{"formula": "Ti₆C₂NO₃", "sg": "C2/m, No. 12", "case": "neutral vacant Ti site (site 2 of 2), 36 atoms/cell", "xc": "DFT-r2SCAN", "density of states within about 0.4 eV of the Fermi energy [states/eV per atom]": 0.377}
{"formula": "Ti₄GaC₂", "sg": "Cmcm, No. 63", "case": "neutral vacant Ti site (4-fold site), 42 atoms/cell", "xc": "DFT-PBEsol", "density of states within about 0.4 eV of the Fermi energy [states/eV per atom]": 0.566}
{"formula": "In6P2As3Sb", "sg": "P2/m", "xc": "r2SCAN-L", "density of states within about 0.4 eV of the Fermi energy [states/eV per atom]": 0.467}
{"formula": "Ca₂RhIn₃", "sg": "R3̄m, No. 166", "xc": "DFT-PBEsol", "density of states within about 0.4 eV of the Fermi energy [states/eV per atom]": 0.529}
{"formula": "ScHfRuCo", "sg": "F4̄3m, No. 216", "case": "Rh substituting for Co, substitution level 1/8", "xc": "DFT-HSE06", "remark": "doubtful: the cells may be in different spin or electronic states, so their differences needn't come from the stated change", "density of states within about 0.4 eV of the Fermi energy [states/eV per atom]": 0.343, "net spin magnetic moment per cell [μB]": 3.522}
{"formula": "Si₂CGe", "sg": "Pmm2, No. 25", "case": "B substituting for Si (site 6 of 6), substitution level 1/24", "xc": "r2SCAN+rVV10", "density of states within about 0.4 eV of the Fermi energy [states/eV per atom]": 0.109}
{"formula": "ZrPd6In", "sg": "P4/mmm", "case": "Sc substituting for Zr, 1 in 4", "xc": "DFT-r2SCAN", "remark": "doubtful: the average over energy may be far from the value at the Fermi level itself, and can even change the other way", "density of states within about 0.4 eV of the Fermi energy [states/eV per atom]": 0.488}
{"formula": "AgCu₈In₃", "sg": "P3m1, No. 156", "xc": "HSE03", "density of states within about 0.4 eV of the Fermi energy [states/eV per atom]": 0.255}
{"formula": "Ir₂Ga₉", "sg": "Pc, No. 7", "case": "Si substituting for Ga (site 4 of 9), substitution level 1/36", "xc": "DFT-HSE06", "density of states within about 0.4 eV of the Fermi energy [states/eV per atom]": 0.172}
{"formula": "RuNiAl₁₂", "sg": "Amm2, No. 38", "case": "neutral Ru self-interstitial, 28 atoms/cell", "xc": "HSEsol", "density of states within about 0.4 eV of the Fermi energy [states/eV per atom]": 0.313}
{"formula": "Sr₅Pd₂Sn", "sg": "Fmmm, No. 69", "case": "Pb substituting for Sn, substitution level 1/4", "xc": "DFT-r2SCAN", "density of states within about 0.4 eV of the Fermi energy [states/eV per atom]": 0.559}
{"formula": "Hf2NbSiC4", "sg": "Pmc21", "case": "neutral Hf vacancy (site 1 of 2), 32-atom cell", "xc": "DFT (LDA)", "remark": "doubtful: the average over energy may be far from the value at the Fermi level itself, and can even change the other way", "density of states within about 0.4 eV of the Fermi energy [states/eV per atom]": 0.225}
{"formula": "Ti2VSi3", "sg": "Amm2", "case": "neutral Si vacancy (site 2 of 3), 36-atom cell", "xc": "BEEF-vdW", "density of states within about 0.4 eV of the Fermi energy [states/eV per atom]": 0.752}
{"formula": "SrPdSb", "sg": "P6₃/mmc, No. 194", "case": "Bi substituting for Sb, substitution level 1/8", "xc": "DFT-r2SCAN", "density of states within about 0.4 eV of the Fermi energy [states/eV per atom]": 0.696}
{"formula": "V₅Cr", "sg": "P6₃/mmc, No. 194", "xc": "BEEF-vdW", "density of states within about 0.4 eV of the Fermi energy [states/eV per atom]": 0.765}
{"formula": "Y4ZnAl3", "sg": "P4/mmm", "xc": "r2SCAN+SOC", "density of states within about 0.4 eV of the Fermi energy [states/eV per atom]": 0.448}
{"formula": "Sc₉Hf₆As₂N₁₀", "sg": "Cm, No. 8", "case": "large pair separation", "xc": "DFT-r2SCAN", "density of states within about 0.4 eV of the Fermi energy [states/eV per atom]": 0.315}
{"formula": "G-phase Ti₆Ni₇Al₁₆", "xc": "BLYP", "density of states within about 0.4 eV of the Fermi energy [states/eV per atom]": 0.422}
{"formula": "Hf2Ti6C5", "sg": "Cm", "xc": "optB88-vdW", "density of states within about 0.4 eV of the Fermi energy [states/eV per atom]": 0.513}
{"formula": "ScZrN₂", "sg": "R3̄m, No. 166", "xc": "DFT-r2SCAN", "density of states within about 0.4 eV of the Fermi energy [states/eV per atom]": 0.225}
{"formula": "Pt2S2SeTe", "sg": "Cm", "xc": "DFT (LDA)", "density of states within about 0.4 eV of the Fermi energy [states/eV per atom]": 0.243}
{"formula": "Sr2Au2Al", "sg": "C2/m", "xc": "WC", "density of states within about 0.4 eV of the Fermi energy [states/eV per atom]": 0.634}
{"formula": "SrAu₄In", "sg": "F4̄3m, No. 216", "case": "K substituting for Sr, x_K = 25%", "xc": "DFT-HSE06", "density of states within about 0.4 eV of the Fermi energy [states/eV per atom]": 0.405}
{"formula": "CaLa4Se5", "sg": "I4/m", "case": "neutral Ca interstitial, 30-atom cell", "xc": "DFT-PBEsol", "density of states within about 0.4 eV of the Fermi energy [states/eV per atom]": 0.540}
{"formula": "Ti₄As₃", "sg": "I4̄3d, No. 220", "case": "neutral vacant As site, 28 atoms/cell", "xc": "DFT-PBEsol", "density of states within about 0.4 eV of the Fermi energy [states/eV per atom]": 0.742}
{"formula": "YAgPd₄Bi₂", "sg": "P4/mmm, No. 123", "xc": "DFT-r2SCAN", "density of states within about 0.4 eV of the Fermi energy [states/eV per atom]": 0.466, "ΔH_mix relative to YPd₂Bi (P4/mmm) and AgPd₂Bi (P4/mmm) [meV/atom]": -1.587}
{"formula": "Y₂ZrN₃", "sg": "I4/mmm, No. 139", "case": "Sc substituting for Y, substitution level 1/10", "xc": "DFT (LDA)", "density of states within about 0.4 eV of the Fermi energy [states/eV per atom]": 0.188}
{"formula": "Ti₄CuNi", "sg": "P4/mmm, No. 123", "xc": "HSE12s", "density of states within about 0.4 eV of the Fermi energy [states/eV per atom]": 0.529}
{"formula": "Y₂Fe₂CSi₂", "sg": "C2/m, No. 12", "xc": "DFT-HSE06", "density of states within about 0.4 eV of the Fermi energy [states/eV per atom]": 0.306}
{"formula": "CaRuCoSi₂", "sg": "I4̄m2, No. 119", "xc": "DFT-PBEsol", "density of states within about 0.4 eV of the Fermi energy [states/eV per atom]": 0.515}
{"formula": "TiAgAl2", "sg": "P4mm", "xc": "SG4", "density of states within about 0.4 eV of the Fermi energy [states/eV per atom]": 0.524}
{"formula": "MgCuP", "sg": "P63/mmc", "case": "Ga substituting for Mg, 12.5% Ga", "xc": "r2SCAN+D3(BJ)", "density of states within about 0.4 eV of the Fermi energy [states/eV per atom]": 0.153}